Calculated properties

[r2SCAN+SOC] CrRh [P4/mmm], (110) surface, 11.1 Å film (remark: doubtful: the reference from which the result counts may be unsound): surface energy σ = 1.30 J/m^2
[hybrid DFT (HSE06)] IrCo2NiGa4 [R-3m], (11-20) surface, 6.2 Å film (remark: doubtful: it includes the strain energy of another functional's geometry): surface energy σ = 1.28 J/m^2
[hybrid DFT (HSE06)] ilmenite-type ZnTiO3 [R-3], (10-11) surface, 16.7 Å film: surface energy σ = 1.12 J/m^2
[SOGGA] YSc₂Ir₃ [P4/mmm], (101) face, 12.3 Å slab (remark: doubtful: it includes the strain energy of another functional's geometry): surface energy σ = 2.31 J/m^2
[DFT-PBEsol] YAu3 [Pmmn], (001) surface, 15.3 Å film: surface energy σ = 1.43 J/m^2
[mBEEF] Ti₆GaN [R-3], (11-20) face, 11.5 Å slab (remark: doubtful: it includes the strain energy of another functional's geometry): surface energy σ = 2.26 J/m^2
[hybrid DFT (HSE06)] AgAl [P4/mmm], (100) face, 12.8 Å slab (remark: doubtful: it includes the strain energy of another functional's geometry): surface energy σ = 0.86 J/m^2
[DFT-PBEsol] Pb₂SnSe₃ [Cmmm], (100) face, 9.1 Å slab (remark: doubtful): surface energy σ = 0.23 J/m^2
[DFT-PBEsol] Ta2MoO6 [P42/mnm], (001) surface, 12.8 Å film: surface energy σ = 2.36 J/m^2
[HISS+SOC] Mg2RhAu [P4/mmm], (110) surface, 11.4 Å film (remark: doubtful: it includes the strain energy of another functional's geometry): surface energy σ = 1.31 J/m^2
[hybrid DFT (HSE06)] Ir₈Pt [I4/mmm], (100) face, 8.1 Å slab (remark: doubtful: it includes the strain energy of another functional's geometry): surface energy σ = 3.27 J/m^2
[hybrid DFT (HSE06)] Cs₂Rb₂OAt₂ [I4/mmm], (100) face, 14.2 Å slab: surface energy σ = 0.14 J/m^2
[HSEsol] Ce₂Pd₂Pb [P4/mbm], (100) face, 11.7 Å slab (remark: doubtful: it includes the strain energy of another functional's geometry): surface energy σ = 1.39 J/m^2
[optB88-vdW] Ta₂NbC₃ [P-3m1], (10-10) face, 10.9 Å slab (remark: doubtful: it includes the strain energy of another functional's geometry): surface energy σ = 3.60 J/m^2
[DFT (r2SCAN)] TiTaMo₄ [Cmmm], (010) face, 19.1 Å slab: surface energy σ = 4.06 J/m^2
[PET-MAD-S 1.6 (machine-learned potential)] La₂Mo₂C₃ [C2/m], (010) face, 5.1 Å slab: surface energy σ = 1.64 J/m^2
[r2SCAN+SOC] Hf4C3N [P4/mmm], (110) surface, 11.4 Å film (remark: doubtful: it includes the strain energy of another functional's geometry): surface energy σ = 1.76 J/m^2
[vdW-DF3-opt1] fluorite-type PtSn₂ [Fm-3m], (110) face, 4.6 Å slab (remark: doubtful: it includes the strain energy of another functional's geometry): surface energy σ = 0.84 J/m^2
[HISS] SrAu₂SiSe₄ [I222], (010) face, 11.6 Å slab (remark: doubtful: it includes the strain energy of another functional's geometry): surface energy σ = 0.38 J/m^2
[hybrid DFT (HSE06)] HfTiAsP [P-3m1], (11-20) face, 3.6 Å slab (remark: doubtful: it includes the strain energy of another functional's geometry): surface energy σ = 1.27 J/m^2
[r2SCAN+SOC] Sr₂IrGe [Amm2], (010) face, 11.8 Å slab (remark: doubtful: it includes the strain energy of another functional's geometry): surface energy σ = 0.86 J/m^2
[SG4] LaAgF₄ [P4/mmm], (101) face, 13.2 Å slab (remark: doubtful: it includes the strain energy of another functional's geometry): surface energy σ = 0.30 J/m^2
[HSEsol] La₃AgO₆ [P2/m], (110) face, 9.5 Å slab (remark: doubtful: it includes the strain energy of another functional's geometry): surface energy σ = 0.75 J/m^2
[DFT (LDA)] RhCoZnAl [F-43m], (110) face, 6.2 Å slab (remark: doubtful: it includes the strain energy of another functional's geometry): surface energy σ = 2.62 J/m^2